[r2SCAN+rVV10 with HSE06 band edges] Pb2ZrTiO6(110) [perovskite (100)]/ilmenite-type CaSnO3(01-12): valence offset (film less substrate) = 1.54 eV
[r2SCAN+rVV10 with HSE06 band edges] CdCN2(01-12)/SrO(100): valence offset (film less substrate) = 0.125 eV, conduction offset (film less substrate) = -1.05 eV
[r2SCAN+rVV10 with HSE06 band edges] C2/m In2Si2O7(010) on R-3c Ba3W2O9(11-23): valence offset (film less substrate) = 0.190 eV, conduction offset (film less substrate) = 0.0450 eV
[r2SCAN+rVV10 with HSE06 band edges] Fm-3m Li2S(110) on P42/mnm SnO2(100): valence offset (film less substrate) = 2.17 eV, conduction offset (film less substrate) = 3.65 eV